First-principles data

[r2SCAN] Li3BiSe4 in I-42m: calculated band gap = 0.9 eV